DFT results

We ran HSE06+D3 on ZrAs2O6F2 in P-3m1 and found that its calculated band gap is 5.87 eV.
We ran PET-OMAD-S (machine-learned potential) on Ta₈Zn in #139 and found that its bulk modulus is 179 GPa.
We ran r2SCAN meta-GGA on NiRhAl₄ in #156 and found that its reflectance at 589 nm is 70.47 %, its refractive index at 589 nm is 2.075, its extinction coefficient at 589 nm is 4.318, its refractive index at 193 nm is 0.839 and its extinction coefficient at 193 nm is 2.150.
We ran r2SCAN meta-GGA on In₄Ga₂AlP₇ in #160 and found that its calculated band gap is 1.14 eV.
We ran HSE06 hybrid DFT on Ag4Pb in R-3m and found that its density of states within about 0.2 eV of the Fermi level is 0.303 states/eV per atom.
When Rb₂Sc₂Bi₂Te in #139 is calculated with GGA-PBEsol, the density of states within about 0.2 eV of the Fermi level is 0.352 states/eV per atom.
When HfAl₈ in #139 is calculated with LDA+SOC, the volume is 16.2 Å³ per atom.
We ran GGA-PBEsol on Hf₃Ti₂In₃ in #71 and found that its formation energy is -0.19 eV per atom.
We ran DFT-LDA on SnSe₂ (tin diselenide) in #166 (constrained to the ZrSe₂ lattice) and found that its elastic constant C33 is 27.90 GPa, its elastic constant C44 is 8.12 GPa and its Poisson's ratio (Hill average) is 0.287.
When SrO₂ (strontium peroxide) in #62 ((001)-plane biaxial strain: +0.8%) is calculated with r2SCAN meta-GGA, the onset of strong absorption (10 per μm) is 6.548 eV, the reflectance at 589 nm is 6.918 %, the refractive index at 589 nm is 1.714, the extinction coefficient at 589 nm is 0.000, the refractive index at 193 nm is 1.948 and the extinction coefficient at 193 nm is 0.134.
We ran r2SCAN+rVV10 on VSTe in #10 and found that its mean distance from the V site to its first shell of neighbours is 2.370 Å.
We ran r2SCAN meta-GGA on Ti₅Ir₄Al in #123 and found that its density is 11.34 g/cm³, its mean distance to the nearest neighbour is 2.689 Å, its lattice constant a is 3.236 Å, its lattice constant c is 14.48 Å and its mean distance from the Ir site to its 14 nearest neighbours is 2.882 Å.
We ran r2SCAN meta-GGA on SrPbF₆ (strontium hexafluoroplumbate) in #148 (constrained to the BaPbF₆ lattice) (remark: doubtful) and found that its hole mass (harmonic mean over directions) is 8.786 m_e.
We ran SevenNet-l3i5 (machine-learned potential) on Mo4Cr3WMn4Mg4 in P-43m (remark: without LO-TO splitting) and found that its highest zone-center phonon is 277 cm⁻¹.
We ran WC on RbMg₂Zn₂As₃ in #115 (remark: doubtful: it includes the strain energy of another functional's geometry) and found that its formation energy is -0.47 eV per atom.
When FeCo2Ni9 in P4/mmm (at 4 GPa) is calculated with r2SCAN meta-GGA, the density of states within about 0.4 eV of the Fermi level is 0.947 states/eV per atom, the spin polarisation near the Fermi level is -71.04 %, the elastic constant C11 is 248.2 GPa, the elastic constant C12 is 256.9 GPa, the elastic constant C13 is 183.8 GPa and the elastic constant C33 is 328.1 GPa.
When NbPdSi in Pnma is calculated with PET-MAD-S 1.6 (machine-learned potential), the volume is 15.1 Å³ per atom.
We ran GGA-PBEsol on YbLa₂O₄I in #123 ((001) biaxial strain, ε_∥ = +3%, ε_⊥ = 0) (remark: 4f levels left out) and found that its energy relative to the unstrained cell is 20.92 meV/atom and its mean in-plane stress, positive in tension is 5.845 GPa.
When Mg4MnCd3S4Te4 in Cm (+3% uniaxial strain along [010]) is calculated with r2SCAN meta-GGA, the lattice constant a is 13.93 Å, the lattice constant b is 8.959 Å, the lattice constant c is 10.10 Å, the density is 4.094 g/cm³, the mean distance to the nearest neighbour is 2.563 Å and the shortest distance from Mg to its first shell of neighbours is 2.439 Å.
We ran GGA-PBEsol on BaRuNi₃O₈ in #166 and found that its density of states within about 0.4 eV of the Fermi level is 0.738 states/eV per atom, its spin polarisation near the Fermi level is 20.96 % and its largest spin moment on one atom is 0.227 μB.
When MnAl₂Ge in #63 (AFM, alternating (001) planes) is calculated with DFT-LDA, the volume is 14.1 Å³ per atom.
We ran MACE-MPA-0 (machine-learned potential) on MgSn₂Se₃ in #12 (chemically ordered, Imm2) and found that its volume is 25.8 Å³ per atom.
We ran r2SCAN meta-GGA on Zr₂GeC MAX phase and found that its density is 6.694 g/cm³, its mean distance to the nearest neighbour is 2.456 Å, its lattice constant a is 3.343 Å, its lattice constant c is 13.69 Å and its mean distance from the Ge site to its 12 nearest neighbours is 3.116 Å.
We ran PET-OMat-S (machine-learned potential) on Sc₄PdPtAl₂ in #25 and found that its bulk modulus is 86 GPa.
When C₂₀H₁₀N₄O₂ in #2 (pressurized to 4 GPa) is calculated with SG4, the calculated band gap is 1.03 eV.
When CdPbSeTe in #129 is calculated with GGA-PBEsol, the formation energy is -0.34 eV per atom.
When Ag₄Co₃IrTe₈ in #166 is calculated with HSE06 hybrid DFT (remark: doubtful), the calculated band gap is 0.25 eV.
We ran GGA-PBEsol on CrMg6 in Fm-3m (remark: not the ground state) and found that its volume is 22.7 Å³ per atom.
When Co5Pt2PdNi2 in P4/mmm is calculated with GGA-PBEsol, the volume is 11.9 Å³ per atom.
We ran r2SCAN+D3(BJ) on Xe (xenon) in #194 (pressurized to 4.5 GPa) and found that its volume is 41.2 Å³ per atom.
When In₅GaN₂As₄ in #8 ((010)-plane biaxial strain: -3%) is calculated with GAM, the volume is 24.1 Å³ per atom.
We ran SevenNet-0 (machine-learned potential) on TiCoNi₂ in #123 and found that its shear modulus (Hill average) is 56.25 GPa, its Young's modulus (Hill average) is 153.2 GPa, its elastic constant C11 is 232.1 GPa, its elastic constant C12 is 168.7 GPa, its elastic constant C13 is 154.5 GPa and its elastic constant C33 is 240.2 GPa.